Cu2ZnSiSe4 in Pmn21 (at 1.5 GPa) was studied in HSE12, where its calculated minimum direct energy gap equals 2.157 eV and its median of the energy distribution of optical transitions equals 6.577 eV. In the lab, Cu2ZnSiSe4 (wurtz-stannite, Pmn21) at ambient pressure shows a smallest direct gap of 2.35 eV (300 K).

Within LDA, lithium metaarsenite (LiAsO2) in P4/nmm, tetragonal (remark: doubtful: it includes the strain energy of another functional's geometry) is found to have a heat of formation of -1.57 eV atom⁻¹.